| compound | symmetry | system | method | remark | ΔE_f [eV per atom] | lab value |
|---|---|---|---|---|---|---|
| tetragonal ordered Hf₀.₅Zr₀.₅C | #123 | - | DFT (r2SCAN) | - | -1.1 | - |
| ScAg2Ga | Fm-3m | - | DFT-LDA | - | -0.4 | - |
| rhombohedral TiNbC | #160 | - | r²SCAN+SOC | doubtful: it includes the strain energy of another functional's geometry | -0.7 | - |
| tetragonal SiO₂ | #141 | - | revPBE | - | -2.3 | SiO2 (α-quartz, P3121): formation enthalpy -217 kcal/mol (298 K) |
| half-Heusler TiNiSi | - | - | DFT-LDA | - | -0.9 | - |
| hexagonal NaCuSi | #194 | - | DFT (PBEsol) | - | 0.2 | - |
| WRuSi | F-43m | - | DFT (PBEsol) | - | -0.2 | - |
| rhombohedral ordered Sn₀.₂₅Si₀.₇₅ | #160 | - | SCAN | - | 0.2 | - |
| hexagonal Ni₃Pd | #194 | - | PET-OMat-S (machine-learned potential) | - | 0.0 | - |
| rhombohedral WGeC₂ | #160 | - | DFT (PBEsol) | - | 0.6 | - |
| hexagonal ordered Ta₀.₅Nb₀.₅N | #187 | 2 + 2 superlattice | revPBE | doubtful: it includes the strain energy of another functional's geometry | -1.2 | - |
| Hf3SiN4 | Pm-3m | - | PET-OMat-S (machine-learned potential) | - | -1.2 | - |
| TiTaNbC3 | I4mm | - | PET-OMAD-S (machine-learned potential) | - | -0.8 | - |
| tetragonal NbSiC₂ | #115 | - | SevenNet-0 (machine-learned potential) | - | 0.0 | - |
| hexagonal ordered Mg₀.₅Zn₀.₅Te | #186 | - | DFT (PBE) | - | -0.6 | - |
| tetragonal NiAgRu₂ | #123 | - | PET-OMat-S (machine-learned potential) | - | 0.5 | - |